First-principles data

Task: estimate the DFT-PBEsol result for the Ta-Au compound TaAu (P4/mmm, tetragonal) (3/3 superlattice).
Answer: resistivity at 300 K 24.8 μΩ cm

Q: What does DFT-PBEsol give for the titanium molybdenum germanide TiMoGe4 (C2/m, monoclinic)?
A: The resistivity at 300 K is 15.6 μΩ cm.

Task: estimate the DFT-r2SCAN result for the hafnium molybdenum antimonide Hf2MoSb (P4/mmm, tetragonal).
Answer: resistivity at 300 K 31.4 μΩ cm

Task: estimate the DFT-PBEsol result for LaYSeTe (R3m, rhombohedral).
Answer: resistivity at 300 K 35.6 μΩ cm

Q: What does DFT-PBEsol give for the tantalum rhenium silicide TaReSi (P-62m, hexagonal)?
A: The resistivity at 300 K is 159.2 μΩ cm.

Task: estimate the DFT-PBEsol result for the Lu-Cu-Al compound Lu2CuAl3 (P3m1, trigonal) (using the Y2CuAl3 cell parameters).
Answer: resistivity at 300 K 28.3 μΩ cm

Task: estimate the DFT-PBEsol result for the Mo-Ni compound Mo3Ni (Pm-3n, cubic).
Answer: resistivity at 300 K 49.6 μΩ cm

Q: What does DFT-r2SCAN give for Hf3CN2 (Immm) (on the lattice of Ti3CN2)?
A: The resistivity at 300 K is 6.3 μΩ cm.

Q: What does DFT-PBEsol give for the La-Hf-Ir compound LaHfIr2 (P4/mmm, tetragonal)?
A: The resistivity at 300 K is 45.7 μΩ cm.

Q: What does DFT-PBEsol give for the Ti-Ru-Rh-Mg compound TiRuRhMg (F-43m, cubic)?
A: The resistivity at 300 K is 11.9 μΩ cm.

Task: estimate the DFT-PBEsol result for the Ca-Au compound CaAu5 (F-43m, cubic) (using the SrAu5 cell parameters).
Answer: resistivity at 300 K 33.5 μΩ cm

Task: estimate the DFT-r2SCAN result for the Pt-Pd compound Pt3Pd (Cmmm, orthorhombic).
Answer: resistivity at 300 K 11.2 μΩ cm